{"formula": "tetragonal In2PSb", "sg": "#115", "case": "P-4m2-type order, 67% pairs of dissimilar atoms", "xc": "PBE+D3", "calculated E_g [eV]": 0.00}
{"formula": "4H-carborundum", "xc": "SCAN", "calculated E_g [eV]": 2.58, "expt.": "band gap 3.26 eV (4H, indirect)"}
{"formula": "trigonal HgTiCO", "sg": "#156", "xc": "GGA-PBEsol", "calculated E_g [eV]": 0.78}
{"formula": "orthorhombic WIrO4", "sg": "#65", "case": "-1.6% [010] uniaxial strain", "xc": "optB88-vdW", "calculated E_g [eV]": 0.00}
{"formula": "Li3N", "sg": "P6/mmm", "case": "+0.5% uniaxial strain along [0001]", "xc": "PBEsol+D3(BJ)", "calculated E_g [eV]": 1.06, "expt.": "unstrained Li3N (P6/mmm): band gap 2.2 eV (300 K)"}
{"formula": "ZrPdSi2", "sg": "P21/m", "case": "at 6 GPa", "xc": "GGA-PBEsol", "calculated E_g [eV]": 0.00}
{"formula": "cubic strontium titanium trioxide", "sg": "#221", "case": "+3% [111] uniaxial strain", "xc": "PBE0", "calculated E_g [eV]": 3.86, "expt.": "unstrained SrTiO3 (Pm-3m): band gap 3.2 eV (298 K)"}
{"formula": "fluorite calcium difluoride", "case": "under biaxial strain of -1% in the (001) plane", "xc": "LDA", "calculated E_g [eV]": 6.79, "expt.": "unstrained CaF2 (Fm-3m): band gap 11.6 eV (band edge from absorption shoulder above the 11.2 eV exciton peak, VUV optical spectroscopy)"}
{"formula": "monoclinic lanthanum pyrosilicate", "sg": "#11", "xc": "HSE", "calculated E_g [eV]": 6.69}
{"formula": "rhombohedral yttrium monoaluminate", "sg": "#155", "case": "at a pressure of 4 GPa", "xc": "r²SCAN", "calculated E_g [eV]": 4.89}
{"formula": "orthorhombic CuGaAsCl", "sg": "#24", "case": "under biaxial strain of -2.4% in the (100) plane", "xc": "HSE", "calculated E_g [eV]": 1.33}
{"formula": "orthorhombic HfZr2GeO8", "sg": "#44", "xc": "GLLB-SC", "calculated E_g [eV]": 4.63}
{"formula": "rhombohedral Mg2Zn5O7", "sg": "#160", "case": "at a pressure of 12 GPa", "xc": "mBJ", "calculated E_g [eV]": 2.82}
{"formula": "rhombohedral VGe2Sb", "sg": "#160", "case": "(0001) biaxial strain, ε_∥ = +1.6%, ε_⊥ = 0", "xc": "GGA-PBE", "calculated E_g [eV]": 0.00}
{"formula": "tetragonal lead zirconate titanate 50/50", "sg": "#87", "xc": "GGA-PBE", "calculated E_g [eV]": 2.09}
{"formula": "rutile hafnium(IV) oxide", "xc": "GGA-PBE", "calculated E_g [eV]": 3.85, "expt.": "HfO2 (phase not stated): band gap 5.8 eV (approximate)"}